Computed values

According to PBE0-D3(BJ) on r2SCAN+rVV10 geometries, the reaction La-O + HCl → La-Cl + H-O of one molecule with one La-O bond in amorphous phase of La₂O₃ (mean from a sample of 3 typical bonds) (remark: the same calculation in r2SCAN+rVV10 missed its lab check on reaction energies; a learned potential made the glass; the search is unsure in glasses with a metal; at some sites the attacked bond doesn't fully break; at some sites it includes a lasting rearrangement of the glass) has a reaction energy (from the free gas and the empty glass, negative if favourable) of -1.79 eV. At the DD-PBE0 on HSE06 geometries level, a Ta atom occupying a Zr lattice site paired with a Si atom occupying a Zr lattice site in baddeleyite (ZrO₂) (charge 0, spin 1/2, about C1 symmetry, nucleus: O with 1 Si at 1.69 Å and 2 Zr at 2.13 to 2.18 Å, 1.69 Å from the atom with the most spin) (remark: this charge is never the stable one) shows an isotropic ¹⁷O hyperfine coupling a of -35.3 MHz, an axial ¹⁷O hyperfine coupling b (A∥ = a + 2b) of -8.53 MHz, a quadrupole coupling eQVzz/h of ¹⁷O of 2.37 MHz and a net spin on the atom (in its Voronoi cell) of 0.051 electrons. At the DFT (r2SCAN) level, the recoil ejection of H from the surface of H-terminated Si(110) (one H per surface Si) after addition of 3.2 HCl per nm² (H coordinated to 1 Si of the surface, topmost atom 0.97 Å higher, H kicked straight out along the normal, lateral cell area 1.25 nm², 0 K) (remark: this method missed its lab check on differences between elements' cohesive energies) shows a frozen-atom removal energy (to take neutral H far away with every atom frozen) of 3.73 eV. According to G0W0 from r2SCAN + r2SCAN relaxation energies, a Sc atom occupying a Ta lattice site in ferroelectric TaLiO₃ (remark: less sure for a partly filled d or f shell; the host's gap is unsure; not converged with the cell's size; not checked against measurements) has a transition level above valence band (+2/+1) of 1.46 eV. At the DFT-PBEsol level, a single Nb atom adsorbed at the B step edge (triangular microfacet) of Rh(111) (remark: the adatom is metastable, as it's lower once it enters or rearranges the surface) shows a distance to the nearest Rh atom (at the step's foot) of 2.45 Å, a Bader charge (at the step's foot) of 1.12 e and a magnitude of its Hirshfeld spin moment (at the step's foot) of 0.00 μB. According to HISS, a Fe atom occupying a Ti lattice site in rutile TiO₂ (P4₂/mnm) (total magnetic moment 5 μB for q = -1 and 4 μB for q = -2) (remark: depends on the cell's size; the host also self-traps holes; such values missed their lab check) has an emission width at 0 K (hole capture at charge -2) of 0.61 eV. According to DFT (r2SCAN), Si dopant on the Ga sublattice at the P-core Lomer dislocation (pure edge) in gallium phosphide GaP (F-43m) (Burgers vector 1/2⟨110⟩, line along ⟨110⟩, glide plane (001), core structure: 5/7 ring, one defect per 15.4 Å of line) (remark: the crystal between the cell's cores is strongly sheared) has a distance from Si to its nearest atom (at the core, charge +1) of 2.21 Å, a Löwdin charge of Si (at the core, charge +1) of 0.49 e, a distance of its best site from the core's centre (charge +1) of 5.1 Å and an excess Voronoi volume of its best site in the clean core (charge +1) of -8.8 %. According to DD-PBE0 on HSE06 geometries, Cu at an interstitial site paired with a N atom occupying an O lattice site in alpha-Al₂O₃ (charge -1, spin 1/2, about C1 symmetry, nucleus: O with 4 Al at 1.85 to 2.08 Å, 2.08 Å from the atom with the most spin) (remark: this charge is never the stable one) has an isotropic ¹⁷O hyperfine coupling a of -178 MHz, an axial ¹⁷O hyperfine coupling b (A∥ = a + 2b) of -14.8 MHz and a net spin on the atom (in its Voronoi cell) of 0.107 electrons. At the hybrid DFT (HSE06) level, an oxygen vacancy near the a-SiO₂/β-Ga₂O₃(-201) interface (1.7 Å into the β-Ga2O3 from interface 1, at a site bonded to 3 Ga, Fermi level at the VBM of β-Ga2O3, against O2 molecules) (remark: one site in one model; not checked against measurements) shows a formation energy (charge +1) of 1.13 eV and a formation energy (charge 0) of 3.97 eV. At the DFT (r2SCAN) level, an In atom (neighbours O at 2.04, 2.14, 2.16, 2.16 and 2.17 Å; nearest metal Zn at 3.18 Å) in amorphous In-Zn-O with In:Zn = 2:1 (quenched, defect-free, sample ID 6) (remark: not checked against measurements; a learned potential made the glass) shows an initial-state In 1s binding-energy shift (relative to its element's mean in the defect-free film) of 0.09 eV. According to optB88-vdW on rev-vdW-DF2 geometries, an ordered monolayer of the phosphonic acid C6H7O3P (R-PO(OH)2 → RPO3H* + ½ H2, R = phenyl) on bare Ni(111) substrate (3.21 × 10¹⁴ molecules/cm², 1 per cell) (remark: not checked against measurements; uncertain by about 0.2 μB) has a change in the ferromagnetic slab's spin moment on coating of 0.3 μB per molecule. At the DD-r2SCAN + one-dimensional multiphonon theory with HSE06 coupling level, H at an interstitial site paired with a Sn atom occupying a Hf lattice site in baddeleyite-type HfO₂ (spin magnetic moments of 1 and 0 μB in charge states 0 and -1, respectively, metastable in charge state 0) (remark: one charge is never the lowest (negative U); it has rearranged away from the named sites; one vibration describes it poorly; such values missed their lab check badly, and real capture can be far faster) shows a direct multiphonon capture cross-section at 300 K (electron capture at charge 0) of 2.1e-19 cm².